the reaction Al(N(CH3)2)2(iPr-amd)* → Al(N(CH3)2)2* + iPr-amd* on Al/Cu-terminated η2-CuAl(001) (axes b < c < a) (iPr-amd: N,N'-diisopropylacetamidinate) was studied in rev-vdW-DF2 (remark: DFT didn't follow the whole path), where its length of the breaking Al-N bond in the transition state equals 2.51 Å, its abs(ν_imag) at the TS, rigid slab equals 127 cm-1, its net Bader charge of the adsorbate at the transition state equals -0.90 e and its zero-point vibrational energy correction to the forward reaction barrier equals -0.03 eV.

the reaction Al(N(CH3)2)3* → Al(N(CH3)2)2* + N(CH3)2* on Al-terminated θ-CuAl2(001) precovered with 2.2 Me-amd per nm² (1.83 nm² cell, Me-amd: N,N'-dimethylacetamidinate) was studied in rev-vdW-DF2 (remark: the layer has a lower arrangement that the search missed; the layer rearranges into a higher form than its reference, and a lower one may exist), where its length of the breaking Al-N bond in the transition state equals 3.13 Å, its abs(ν_imag) at the TS, rigid slab equals 162 cm-1, its net Bader charge of the adsorbate at the transition state equals -1.46 e and its zero-point vibrational energy correction to the forward reaction barrier equals -0.04 eV.

Within rev-vdW-DF2, the reaction AlH3(N(CH3)3)* → AlH3* + N(CH3)3* on Al-terminated NiAl(100) is found to have a length of the breaking Al-N bond in the transition state of 3.63 Å, an abs(ν_imag) at the TS, rigid slab of 42 cm-1, a net Bader charge of the adsorbate at the transition state of -1.48 e and a zero-point vibrational energy correction to the forward reaction barrier of -0.12 eV.